compound  space group  case  method  remark  result
Ra2SrSe3  P-3m1  La(Ra)  r²SCAN+rVV10 with HSE06 band edges  further charges may be stable  unpaired electron count at charge +1 0.00; unpaired electron count at charge 0 1
lanthanum magnesium titanate  P2_1/c  F(O), site multiplicity 4, Wyckoff letter e, coordinates 0.33 0.22 0.04  r²SCAN with HSE06 band edges  further charges may be stable  transition level ε(+/0) measured from the VBM 4.10 eV; transition level ε(+/0) measured down from the CBM 0.84 eV
C11H10O3  P2_1  V(H), at (0.08, 0.06, 0.48), Wyckoff 2a  DFT-HSE06  further charges may be stable  transition level ε(+/0) measured from the VBM 0.54 eV; transition level ε(+/0) measured down from the CBM 2.11 eV
AgCr2S4  Fd-3m  (111) surface, ending in half a plane of Cr over Ag  DFT-r2SCAN  -  WF 4.7 eV
Ba3ZnPtO6  R-3c  V(Pt)  r²SCAN with HSE06 band edges  further charges may be stable  transition level ε(2+/0) measured from the VBM 0.29 eV; transition level ε(2+/0) measured down from the CBM 4.02 eV; transition level ε(0/3-) measured from the VBM 0.77 eV; transition level ε(0/3-) measured down from the CBM 3.54 eV; transition level ε(3-/4-) measured from the VBM 1.60 eV; transition level ε(3-/4-) measured down from the CBM 2.71 eV
Ba2RhIrSi2  P-4m2  -  r²SCAN+rVV10  -  computed Eg (monolayer) 0.00 eV
holmium aluminum borate  R32  -  r²SCAN with HSE06 band edges  only lower bounds  p-type Fermi-level pinning energy relative to the valence band maximum 1.18 eV; n-type doping limit below the CBM 1.93 eV
Rb2PuO2Cl4  C2/m  (110) slab, outermost layer Cl, subsurface Rb, from the bulk band edges  DFT-HSE06  -  ionization potential 7.2 eV
Hf2Al3  Fdd2  (010) surface, ending in Al over Hf and, on the other side, ending in Hf over Al  DFT-r2SCAN  -  surface energy γ̄ (mean of top and bottom surfaces) 2.20 J/m2; azimuthally averaged mean surface stress (tensile > 0) 1.4 N/m
copper indium sulfide  Pna2_1  (100) slab, outermost layer CuInS, subsurface S  DFT-r2SCAN  -  perpendicular relaxation of the outermost copper atoms away from the slab's central plane -0.59 Å; perpendicular relaxation of the outermost indium atoms away from the slab's central plane -0.65 Å; perpendicular relaxation of the outermost sulfur atoms away from the slab's central plane 0.01 Å
SrNi2F6  P-31m  (11-20) slab, outermost layer 2 F, subsurface F  r²SCAN+U  -  surface energy per unit area 0.8 J/m2
CuNb3O8  P2_1/c  Nb(Cu)  r²SCAN with HSE06 band edges  further charges may be stable  unpaired electron count at charge +4 0.00; unpaired electron count at charge +3 1; unpaired electron count at charge +1 1; unpaired electron count at charge 0 0.00
h-ZrRuAs  -  neutral V(Zr), Zr-rich  DFT-r2SCAN  -  E_f 2.2 eV
C14H14Cl2N4Zn  P2_1  (10-1) slab, outermost layer H, subsurface H  r²SCAN+rVV10  -  perpendicular relaxation of the outermost hydrogen atoms away from the slab's central plane 0.12 Å
BaAu2SnS4  C2221  Ba vacancy  r²SCAN+rVV10 with HSE06 band edges  -  transition level ε(0/-) measured from the VBM 0.05 eV; transition level ε(0/-) measured down from the CBM 1.43 eV; transition level ε(-/2-) measured from the VBM 0.20 eV; transition level ε(-/2-) measured down from the CBM 1.28 eV
Ba2GeSb4S10  P4_2/mbc  As(Ge)  r²SCAN+rVV10 with HSE06 band edges  -  no-phonon line energy for electron trapping by the defect in charge state 0 0.93 eV; Franck-Condon shift dFC for capture of an electron by a center of charge 0 0.70 eV; mean phonon energy ħω for electron capture at q = 0 24 meV; lower bound on the Huang–Rhys factor S for electron capture in charge state 0 29.5; classical barrier for electron capture by multiphonon emission at a center of charge 0 0.02 eV
Li5ReO6  C2/m  vanadium atom occupying a lithium lattice site, 4g site at (0, 0.32, 0)  r²SCAN with HSE06 band edges  further charges may be stable  unpaired electron count at charge +4 0.00; unpaired electron count at charge +3 1; unpaired electron count at charge +2 2; unpaired electron count at charge +1 3
ordered Ba0.5Ca0.5O  Pnma  V(Ca), under the most favorable growth conditions for the defect  r²SCAN with HSE06 band edges  further charges may be stable  defect formation energy at mid-gap 0.14 eV
monoclinic hafnium oxide  -  La(Hf)–Lu(Hf)  DFT-r2SCAN  -  relative energy of the most stable configuration found at 4.54 Å separation (q = -2, closest pair set to zero) -0.04 eV
SrZn2As2  P-3m1  Zn on As's site  r²SCAN with HSE06 band edges  -  unpaired electron count at charge +2 1; unpaired electron count at charge -2 1
Sc5Bi3S  P63/mcm  (10-10) surface, ending in Bi over Sc  DFT-r2SCAN  -  half the trace of the surface stress tensor (tensile positive) 1.6 N/m
Mg2Ga2SeS4  P-3m1  Zn(Ga), under the most favorable growth conditions for the defect  r²SCAN+rVV10 with HSE06 band edges  -  defect formation energy at mid-gap -0.19 eV
Li2CdSiS4  Pmn2_1  (110) slab, outermost layer Cd, subsurface S  DFT-r2SCAN  -  perpendicular relaxation of the outermost cadmium atoms away from the slab's central plane -0.62 Å
TiSn7O16  Immm  interstitial H, in the growth that favours it most  r²SCAN with HSE06 band edges  further charges may be stable  charge-state +1 formation energy (EF at the VB maximum) -2.03 eV; charge-state 0 formation energy (EF at the VB maximum) 0.78 eV